DFT results

formula, space group, case, functional, result
rhenium ditelluride (ReTe2), P63/mmc, -, optB88-vdW, lowest optical phonon frequency at Γ (imaginary shown as negative) 15.01 1/cm
Bi2WO6, Aea2, at 2 GPa, DFT-r2SCAN, lowest optical phonon frequency at Γ (imaginary shown as negative) -66.68 1/cm; mean electronic dielectric constant ε_∞ 5.795; direction-averaged n(0) 2.407
CaAlGaPo4, I222, -, DFT-HSE06, lowest optical phonon frequency at Γ (imaginary shown as negative) 33.81 1/cm
intermetallic Rh2CuGa, Fm-3m, -, PET-MAD-S 1.6 (machine-learned potential), lowest optical phonon frequency at Γ (imaginary shown as negative) 172.3 1/cm